Simulation summary

Q: What does r2SCAN+rVV10 give for Cd3TeS2 (Fdd2)?
A: The root-mean-square displacement of Cd along one axis at 0 K is 0.048 Å, the root-mean-square displacement of Te along one axis at 0 K is 0.043 Å and the root-mean-square displacement of S along one axis at 0 K is 0.054 Å.

Q: What does HSE06 + SOC give for hole carriers in BiAgBaTe₃ (P2₁/m)?
A: The peak τ-scaled power factor σS²/τ at 300 K is 8.6 ×10¹⁰ W/(m K² s), the peak τ-scaled power factor σS²/τ at 600 K is 12 ×10¹⁰ W/(m K² s) and the peak τ-scaled power factor σS²/τ at 900 K is 14 ×10¹⁰ W/(m K² s).

Task: estimate the r2SCAN + SOC result for Pd₂Y₃Si₃ (Cmcm) (remark: The undoped crystal's own electrons and holes change the coefficient by 10 μV/K or more up to 10²¹ per cm³ at 300 K, up to 10²¹ at 600 K and up to 10²¹ at 900 K, and the second set's often at heavier doping and lower temperature too. Those values hang on the overlap, and on giving electrons and holes the same relaxation time. HSE06 gives these bands no gap).
Answer: intrinsic carrier density at 300 K 3.5e+21 per cm³, intrinsic carrier density at 600 K 3.5e+21 per cm³ and intrinsic carrier density at 900 K 3.5e+21 per cm³

Task: estimate the r2SCAN+rVV10 result for In2Te2S (Imm2).
Answer: atomic volume 32.7 Å^3/atom

Task: estimate the HSE06 + SOC result for hole carriers in ZnC₄N₂H₄I₂ (P2₁/m).
Answer: S (300 K, doping 1e+18 cm⁻³) 690 μV K⁻¹, S (300 K, doping 1e+19 cm⁻³) 492 μV K⁻¹, S (300 K, doping 1e+20 cm⁻³) 294 μV K⁻¹ and S (300 K, doping 1e+21 cm⁻³) 105 μV K⁻¹

Task: estimate the DFT (r2SCAN) result for RbSbF6 (R-3) (remark: without LO-TO splitting).
Answer: ω_max(Γ) 638 cm⁻¹

Q: What does DFT (r2SCAN) give for ErSeO₃F (P2₁/c)?
A: The √⟨u_a²⟩ of Er at 298 K is 0.067 Å, the rms vibrational amplitude of Er in the b direction at 298 K is 0.075 Å, the rms displacement of Er along c at 298 K is 0.071 Å, the √⟨u_a²⟩ of Se at 298 K is 0.067 Å, the rms vibrational amplitude of Se in the b direction at 298 K is 0.074 Å and the rms displacement of Se along c at 298 K is 0.081 Å.

Q: What does DFT (r2SCAN) give for IrTiBaO₆ (P312) (at 300 K)?
A: The phonon thermal conductivity (κ_ph) is 3.4 W/(m·K), the lattice contribution to thermal conductivity in the isotopically pure limit is 3.4 W/(m·K), the lattice thermal conductivity including grain-boundary scattering (100 nm grains) is 2.6 W/(m·K), the thermal diffusivity due to phonons is 1.6 mm²/s, the heat capacity at constant volume (C_v) is 2.14 MJ/(m³ K) and the heat-capacity-weighted anharmonic phonon linewidth as a percentage of frequency is 3.0.

Q: What does r2SCAN + SOC give for holes in Li2IrIn (F-43m) (remark: The undoped crystal's own electrons and holes change the coefficient by 10 μV/K or more up to 10²¹ per cm³ at 300 K, up to 10²¹ at 600 K and up to 10²¹ at 900 K, and the second set's often at heavier doping and lower temperature too. Those values, of which some even have their sign reversed, hang on the overlap, and on giving electrons and holes the same relaxation time. HSE06 gives these bands no gap)?
A: The S (600 K, doping 1e+18 cm⁻³) is -10 μV K⁻¹, the S (600 K, doping 1e+19 cm⁻³) is -10 μV K⁻¹, the S (600 K, doping 1e+20 cm⁻³) is -10 μV K⁻¹ and the S (600 K, doping 1e+21 cm⁻³) is -11 μV K⁻¹.

Q: What does r2SCAN + SOC give for n-type conduction in boron thiophosphate (BPS₄) (I222)?
A: The S (300 K, doping 1e+18 cm⁻³) is -563 μV K⁻¹, the S (300 K, doping 1e+19 cm⁻³) is -366 μV K⁻¹, the S (300 K, doping 1e+20 cm⁻³) is -175 μV K⁻¹ and the S (300 K, doping 1e+21 cm⁻³) is -44 μV K⁻¹.

Task: estimate the HSE06 + SOC result for n-type conduction in PtSiSb (Pbca).
Answer: S (600 K, doping 1e+18 cm⁻³) 59 μV K⁻¹, S (600 K, doping 1e+19 cm⁻³) -318 μV K⁻¹, S (600 K, doping 1e+20 cm⁻³) -176 μV K⁻¹ and S (600 K, doping 1e+21 cm⁻³) -83 μV K⁻¹

Q: What does DFT (r2SCAN) give for Sn₃CoCu₂S₈ (R3̄m) (remark: has imaginary modes; without LO-TO splitting)?
A: The ω_max(Γ) is 366 cm⁻¹.

Task: estimate the DFT (r2SCAN) result for BaP₈ (P1̄) (at 300 K).
Answer: lattice contribution to the thermal conductivity along a within one grain of size 100 nm 1.8 W/(m·K), intragranular κ_lat along the b axis (grain size 100 nm) 1.9 W/(m·K) and grain-interior phonon thermal conductivity parallel to c at 100 nm grain size 2.1 W/(m·K)

Task: estimate the r2SCAN+U result for V₂Gd₅O₁₂ (C2) (at 600 K).
Answer: cutoff frequency for 50% of the phonon heat transport 57 cm⁻¹ and cutoff frequency for 90% of the phonon heat transport 150 cm⁻¹

Q: What does HSE06 + SOC give for n-type conduction in BeHgTe₂ (I4̄2d)?
A: The S (300 K, doping 1e+18 cm⁻³) is -468 μV K⁻¹, the S (300 K, doping 1e+19 cm⁻³) is -287 μV K⁻¹, the S (300 K, doping 1e+20 cm⁻³) is -137 μV K⁻¹ and the S (300 K, doping 1e+21 cm⁻³) is -39 μV K⁻¹.

Q: What does r2SCAN + SOC give for n-type conduction in Al₃KCs₂F₁₂ (R3̄m)?
A: The S (900 K, doping 1e+18 cm⁻³) is -546 μV K⁻¹, the S (900 K, doping 1e+19 cm⁻³) is -350 μV K⁻¹ and the S (900 K, doping 1e+20 cm⁻³) is -165 μV K⁻¹.